Calculated properties

* the gas-phase silylation PtCl2(CO)2 + SiH4 → Pt(SiH3)Cl(CO)2 + HCl: r2SCAN-D4//ωB97X-D3(BJ) (remark: not checked against measurements) ΔH of reaction at 298 K -12.3 kJ mol⁻¹
* gas-phase reaction Si(CH3)2(N(CH3)2)2 + Si(OH)(OSiH3)3 → Si(CH3)2(N(CH3)2)(OSi(OSiH3)3) + HN(CH3)2, second reactant: a molecular model of a lone silanol; surface modeled: silica: ωB97M-V//ωB97X-D3(BJ) (remark: not checked against measurements) ΔH of reaction at 298 K -83.3 kJ mol⁻¹, ΔrG(100 °C, 1 bar) -64.5 kJ mol⁻¹, ΔrG(200 °C, 1 bar) -60.3 kJ mol⁻¹, ΔrG(300 °C, 1 bar) -56.2 kJ mol⁻¹, ΔrG(400 °C, 1 bar) -52.2 kJ mol⁻¹
* the gas-phase reaction ZnH(NEtMe) → ZnH(NHMe) + C2H4: PBE0-D3(BJ) (remark: not checked against measurements) enthalpy change of the reaction at 298 K 96.2 kJ mol⁻¹, reaction entropy at 298 K and 1 bar 165 J/(mol K)
* MoO2I2 + SiH3 → MoO2I + SiH3I (abstraction, gas phase): PW6B95-D3(BJ)//ωB97X-D3(BJ) (remark: the same calculation in ωB97M-V missed its lab check on transition metals' reaction enthalpies) ΔH of reaction at 298 K -28.6 kJ mol⁻¹
* gas-phase reaction WO2(NMe2)2 → WO2H(NMe2) + MeN=CH2: PBE0-D3(BJ) (remark: not checked against measurements) enthalpy change of the reaction at 298 K 185.1 kJ mol⁻¹, reaction entropy at 298 K and 1 bar 175 J/(mol K)
* gas-phase oxidative addition of SiH2Cl2 to Ir(CH2CHCH2)(CO)3 to form Ir(CH2CHCH2)(SiH2Cl)Cl(CO)3: ωB97M-V//ωB97X-D3(BJ) (remark: this method missed its lab check on transition metals' reaction enthalpies) ΔH of reaction at 298 K 10.0 kJ mol⁻¹, ΔrG(100 °C, 1 bar) 71.2 kJ mol⁻¹, ΔrG(200 °C, 1 bar) 88.4 kJ mol⁻¹, ΔrG(300 °C, 1 bar) 105.5 kJ mol⁻¹, ΔrG(400 °C, 1 bar) 122.5 kJ mol⁻¹
* gas-phase reaction Te(OiPr)2 → TeH(OiPr) + Me2CO: r2SCAN-D4//PBE0-D3(BJ) (remark: not checked against measurements) enthalpy change of the reaction at 298 K 37.6 kJ mol⁻¹
* gas-phase reaction TiCp2Cl2 + NH3 → TiCp2Cl(NH2) + HCl: PBE0-D3(BJ) (remark: not checked against measurements) enthalpy change of the reaction at 298 K 85.2 kJ mol⁻¹, reaction entropy at 298 K and 1 bar -2 J/(mol K)